Calculations on Pd on In's site in InAl3As4 in P-43m (an ordered alloy) with HSE06 yield a highest stable charge of 1 e.
With r2SCAN with HSE06 band edges, we obtain for Ca on B's site in BN in F-43m (remark: a further charge may be stable; this method missed its lab check) a highest stable charge of 1 e and a lowest stable charge of -1 e.